gas-phase dissociation BH(NMe2)2 → B(NMe2)2 + H
functional: r2SCAN-D4//ωB97X-D3(BJ)
remark: not checked against measurements
BDE at 0 K: 4.27 eV

β-Ga2O3 (C2/m), Co on Ga's site, octahedral Ga site, neutral, averaged over directions
functional: HSE06 (partly with r2SCAN force constants) + T-matrix and Boltzmann transport
remark: the same calculation in r2SCAN missed its lab check
lattice heat conductivity for 1 × 10¹⁷ defects per cubic centimetre at room temperature: 16.2 W/(m K)
lattice component of the thermal conductivity at room temperature with 1 × 10¹⁸ defects per cm³: 16.2 W/(m K)
300 K lattice thermal conductivity at a defect density of 1E19 cm-3: 16.2 W/(m K)
κL at room temperature with 1 × 10²⁰ defects/cm³: 15.7 W/(m K)
phonon heat conductivity for 1 × 10²¹ defects per cubic centimeter at room temperature: 12.8 W/(m K)

nitrogen substituting for oxygen in amorphous InGaZnO4 with a low density of 5.53 g/cm³, where the host O had bonds of 1.88 Å to Ga and 1.96, 2.03 and 2.12 Å to Zn, Fermi level at the bottom of the conduction band, with respect to 1/2 N2 and 1/2 O2
functional: HSE06
remark: a learned potential made the glass; not checked against measurements, and a related check on crystals missed; a single hole may be bound too weakly; one site in one model; includes a lasting rearrangement of the glass
ΔEf (charge 0): 4.63 eV

the gas-phase dissociative electron attachment e⁻ + HSCH2CH2SH → CH2SH⁻ + CH2SH, parent molecule: 1,2-ethanedithiol
functional: r2SCAN-D4//ωB97X-D3(BJ)
remark: not checked against measurements
Eth (thermochemical, 0 K): 2.49 eV

the reaction CCHCO* → CHC* + CO* on Ir(211)
functional: harmonic transition-state theory on rev-vdW-DF2
remark: this method missed its lab check on barriers
log10(kf/s⁻¹) at 200 °C: 9.6
log10(kf/s⁻¹) at 300 °C: 10.3
log10(kf/s⁻¹) at 400 °C: 10.7
lg(k_rev/s⁻¹) at 300 °C, site-normalised, unit coverages: -2.3

W_5 on single-layer WSe2, energetically preferred flat adsorption geometry
functional: r2SCAN+rVV10
d_min(W-W) in the cluster: 2.28 Å
shortest interatomic distance to Se in the surface: 2.48 Å
net atomic charge summed over the cluster, Bader method: 0.89 e
cluster net spin magnetic moment from Hirshfeld analysis: 0.4 μB
adhesion energy from a single-point free-cluster reference at the supported geometry (positive if bound): 4.12 eV

formation of Rh(CO)2 and SiCl4 from RhCl(CO)2 and SiCl3 via gas-phase abstraction
functional: ωB97M-V//ωB97X-D3(BJ)
remark: this method missed its lab check on transition metals' reaction enthalpies
ΔH_rxn at 298 K: -112.4 kJ mol⁻¹
Gibbs free energy of the products relative to the reactants at 100 °C and 1 bar: -101.0 kJ mol⁻¹
Gibbs free energy of the products relative to the reactants at 200 °C and 1 bar: -97.9 kJ mol⁻¹
Gibbs free energy of the products relative to the reactants at 300 °C and 1 bar: -94.9 kJ mol⁻¹
Gibbs free energy of the products relative to the reactants at 400 °C and 1 bar: -91.9 kJ mol⁻¹

amorphous indium gallium zinc oxide with an atomic ratio of In:Ga:Zn = 2:3:1, O atom (bonded to 3 Ga; 2.94 Å from the defect) at interstitial H (charge -1; as H on metal; nearest metals Ga at 1.5 Å, Ga at 1.9 Å, Ga at 3.1 Å, Ga at 3.6 Å and In at 3.8 Å)
functional: HSE06 on r2SCAN geometries
remark: such values missed their lab check; a learned potential made the glass; usually not the lowest form at this charge; includes a lasting rearrangement of the glass
¹⁷O NMR quadrupolar coupling parameter C_Q: 7.07 MHz

a free-standing (112) film of 8 cation layers cut from tetragonal (P42/nmc) ZrO2, indexed on a 3.6 × 3.6 × 5.2 Å cell, with 5 H2O taken up on each face per 37 Å² cell
functional: r2SCAN+rVV10
remark: not checked against measurements; it may have no barrier to the lower form; only metastable
(d_1,2 − d_bulk)/d_bulk for cation planes numbered from the surface (mean over both sides of the slab): -0.9 %
(d_2,3 − d_bulk)/d_bulk for cation planes numbered from the surface (mean over both sides of the slab): 2.7 %
(d_3,4 − d_bulk)/d_bulk for cation planes numbered from the surface (mean over both sides of the slab): -0.6 %
(d_4,5 − d_bulk)/d_bulk for cation planes numbered from the surface (mean over both sides of the slab): 1.4 %

interstitial H near the Si(110)/SiO2 interface, 0.1 Å into the Si from interface 2, bonded to 2 Si at charge +1, bonded to 1 Si at charge -1
functional: HISS
remark: one site in one model; a metastable level in HSE06; its depth differs with its charge; the same calculation in HSE06 missed its lab check
Et − Ev (+1/0), Si: 1.17 eV

amorphous SiO2 with an OH coverage of 4.1 nm⁻², etch step (*O)2SiF2 + H2O(g) → (*O)SiF2(OH) + *OH (H2O breaking the Si-O back bond; once the site has reacted with 1 HF), site with one Si atom initially bonded to two F (1.57, 1.58 Å) and two O (1.59, 1.61 Å), 1.45 nm² surface cell
functional: r2SCAN+rVV10
remark: this method missed its lab check on barriers; one patch of a glass that a learned potential made; one site of one small amorphous model; the surface is metastable, as it has a lower form
intrinsic barrier from the adsorbed state: 1.23 eV
TS energy relative to separated reactants: 0.51 eV
energy barrier for the back reaction: 0.71 eV

pair of neutral He and Zn atoms in vacuum, lowest-energy state found, with respect to the isolated atoms
functional: scalar-relativistic CCSD(T)
remark: not checked against measurements
pair potential V(r) at r = 1.2 Å: 5.851 eV
pair potential V(r) at r = 1.3 Å: 4.206 eV
pair potential V(r) at r = 1.4 Å: 3.117 eV
pair potential V(r) at r = 1.5 Å: 2.364 eV
pair potential V(r) at r = 1.6 Å: 1.821 eV
pair potential V(r) at r = 1.8 Å: 1.104 eV

non-crystalline HfO2 layer over a non-crystalline Al2O3 underlayer, Hf atom (bonded to 6 O at 2.08 to 2.76 Å and 1 Al at 3.09 Å; 2.1 Å from the defect's centre; 0.4 Å into the amorphous HfO2 from the interface) at an O vacancy (charge -2; 0.5 Å into the amorphous Al2O3 from the interface) in a stack
functional: HSE06
remark: one small model of the interface
ground-state intrinsic atomic orbital charge q_IAO of Hf: 1.16 e

reaction 1/2 Ni2Si(s) + Si2Cl6(g) → NiSi(s) + 3/2 SiCl4(g)
functional: optB88-vdW//rev-vdW-DF2
remark: not checked against measurements
electronic reaction energy ΔEr: -0.21 eV
ΔrG at 200 °C, pi = 1 bar for every gas: -0.47 eV
ΔrG at 300 °C, pi = 1 bar for every gas: -0.51 eV
ΔrG at 400 °C, pi = 1 bar for every gas: -0.55 eV

AlBrCl* → AlBr* + Cl* on the Al-terminated Al3Ta(110) surface
functional: harmonic transition-state theory on optB88-vdW//rev-vdW-DF2
remark: the same calculation in rev-vdW-DF2 missed its lab check on barriers; the surface itself rearranges
lg(k_rev/s⁻¹) at 300 °C, site-normalised, unit coverages: 12.4

AlEt3 adsorbed on amorphous Si3N4 with 4.3 NH2 and 4.3 NH per nm², molecularly adsorbed at 0.86 per nm²
functional: r2SCAN+rVV10
remark: one small patch, and a learned potential made the glass; the surface is metastable, as it has a lower form
d_min(Al_ads-N_surf): 2.01 Å
largest Al-C bond length change upon adsorption: 0.042 Å

P42/nmc tetragonal ZrO2, Mg on 3.12% of cation sites, compensating O vacancies on 1.56% of O sites, polar-phase (001) in-plane lattice, ε∥ = -3%, this phase in its lowest-energy epitaxial orientation, single quasirandom Zr31MgO63 supercell
functional: r2SCAN+rVV10
mean Z* of Mg: 2.32 e
mean Z* of Zr: 5.42 e
mean Z* of O: -2.70 e

an adlayer of atomic Cl on Si-terminated MnP-type RhSi(011) (axes b < a < c), 1.58 nm² cell
functional: rev-vdW-DF2
remark: not checked against measurements
integral formation energy per adsorbate at 0.6 nm⁻², referred to gaseous Cl2: -2.21 eV
integral formation energy per adsorbate at 2.5 nm⁻², referred to gaseous Cl2: -2.19 eV
integral formation energy per adsorbate at 3.8 nm⁻², referred to gaseous Cl2: -2.16 eV
integral formation energy per adsorbate at 5.1 nm⁻², referred to gaseous Cl2: -2.13 eV
integral formation energy per adsorbate at 6.3 nm⁻², referred to gaseous Cl2: -2.00 eV
integral formation energy per adsorbate at 7.6 nm⁻², referred to gaseous Cl2: -1.93 eV

gas-phase reaction Mo2Cl8 → 2 MoCl4
functional: r2SCAN-D4//PBE0-D3(BJ)
remark: not checked against measurements; a ground state's spin is unsure
enthalpy of dissociation at 298 K: 39.1 kJ mol⁻¹

antipolar orthorhombic (Pbca) HfO2 with Ti on 25% of the cation sites, stress-free, one quasi-random Hf24Ti8O64 cell
functional: r2SCAN+rVV10
average QTAIM atomic charge of Ti: 2.36 e
average QTAIM atomic charge of Hf: 2.73 e
average QTAIM atomic charge of O: -1.32 e

ordered Hf0.5Zr0.5O2 (P-1, no. 2), S replacing O (SO), ordered alloy, Wyckoff position 2i with 1 Hf, 2 Zr and 1 O neighbors at an average distance of 2.20 Å
functional: DD-RSH-CAM
remark: an unsure finite-size correction
transition level (6+/4+) above Ev: 2.00 eV
transition level (6+/4+) below Ec: 4.52 eV

c-Si, H–Pt complex (H_i–Pt_Si), total spin moment of 0 μB in the +1 charge state and 1 μB in the 0 charge state
functional: r2SCAN
remark: other motions may carry the capture; such barriers missed their lab check, and real ones can be far lower
Marcus activation energy for hole capture by the defect in charge state 0: 0.01 eV

CH2NH2* → CHNH2* + H* on the Si-terminated CoSi2(111) surface
functional: r2SCAN+rVV10//rev-vdW-DF2
remark: the same calculation in rev-vdW-DF2 missed its lab check
forward barrier Ea,fwd, referenced to the adsorbed reactant: 0.55 eV

gaseous SiF3(SH), name: trifluoro(sulfanyl)silane
functional: ωB97X-D3(BJ)
Hirshfeld charge of the silicon atom: 0.55 e
q_Hirshfeld per F atom: -0.18 e
Hirshfeld charge on the SH ligand: 0.00 e

H-terminated Si(001)-(2×1), reaction Si3H8(g) + H* → Si2H5* + SiH4(g) (exchange with a surface group; the molecule's Si atom gives one of its own H atoms to the leaving group, and takes the surface's) at a surface Ge atom next to Si, periodic surface cell, 2.36 nm²
functional: RPBE//r2SCAN+rVV10
remark: not checked against measurements
adsorption energy before reaction (negative if bound): 0.45 eV
E_rxn (separated products vs. separated reactants): -0.04 eV
reaction energy from separated reactants to adsorbed products, before desorption: 0.15 eV
desorption energy of the gaseous product: -0.19 eV

α-Al2O3, Au at an interstitial site (Au_i), total magnetic moment 0 μB for q = +3 and 1 μB for q = +2, metastable configuration at q = +2
functional: r2SCAN + one-dimensional multiphonon theory with HSE06 coupling
remark: the same atoms are lower as another defect; other routes probably dominate; the repulsion is overstated; such values missed their lab check badly, and real capture can be far faster
hole-capture cross section of the +2 charge state at room temperature, direct multiphonon process: 5.7e-23 cm²

thermal ALD of RuSi on Ru/Si-terminated CsCl-type RuSi(110) from [RuCl2(CO)3]2, then SiH2I2, doses: 10 Pa for 2 s then 100 Pa for 10 s, with 5 s purges
functional: a mean-field microkinetic model on r2SCAN+rVV10//rev-vdW-DF2 (worse than guessing on published processes)
remark: this model missed its lab check; growth from the precursor alone may be false; the model has no sink for the precursor's carbon, so any that stays limits growth; some by-products' volatility is assumed; unlimited, CVD-like growth from an endless supply of gas, off the film's composition; the amount may depend on the film's assumed reach; the outcome rests on a by-product's vapour pressure, which is very unsure
net Ru growth per cycle at 400 °C: 52 atoms/nm²
net Si growth per cycle at 400 °C: 78 atoms/nm²

the gas-phase ion-pair formation e⁻ + ReO2(OMe) → ReO2⁻ + OCH3⁺ (rearranged) + e⁻
functional: B2GP-PLYP-D3(BJ)//ωB97X-D3(BJ)
remark: not checked against measurements
Eth (thermochemical, 0 K): 9.78 eV

second transition state in the aqueous oxidation of the Si-Ge bond of SiH2(GeH3)-GeH3 (a cluster model of SiGe) by ClO⁻, 3 further explicit waters, etchant at 1 mol/L, multistep oxidation; at this point: Ge-O forms, Si-Ge breaks and O-Cl breaks
functional: B3LYP-D4/C-PCM
internuclear distance of the scissile Si–Ge bond to the leaving group: 2.471 Å
imag. freq. (abs. value): 301 1/cm

amorphous In-Zn-O with In:Zn = 5:1, Zn atom (neighbours O at 1.96, 2.02 and 2.08 Å; H at 1.68 Å; nearest metal Zn at 2.79 Å; 1.68 Å from the defect) at an O vacancy holding one H (charge +1; as H on metal; the missing O was bonded to 4 In and 1 Zn; nearest metals Zn at 1.9 Å, In at 2.4 Å, In at 2.6 Å, In at 2.8 Å and In at 2.8 Å)
functional: LAK ΔSCF on r2SCAN geometries
remark: not checked against measurements; a learned potential made the glass; without the cell's charged background, about 0.2 eV higher per unit of positive charge
Zn 2p core-level shift (CLS) from the mean Zn binding energy in the pristine film: 0.55 eV

amorphous In-Ga-O with In:Ga = 3:1, O atom (bonded to 4 In at 2.14 to 2.47 Å), non-defective cell, melt-quench realization 2
functional: HSE06 on r2SCAN geometries
remark: such values missed their lab check; a learned potential made the glass
¹⁷O NMR quadrupolar coupling parameter C_Q: -1.98 MHz

amorphous In-Ga-O with In:Ga = 2:1, O atom (bonded to 3 In and 1 Ga; 2.76 Å from the defect) at an O vacancy (charge 0; the missing O was bonded to 1 In and 2 Ga; nearest metals Ga at 2.0 Å, In at 2.1 Å, Ga at 2.3 Å, In at 2.4 Å and In at 3.2 Å)
functional: HSE06 on r2SCAN geometries
remark: such values missed their lab check; a learned potential made the glass; the sign means little, as η is near 1
¹⁷O NMR quadrupolar coupling parameter C_Q: 3.05 MHz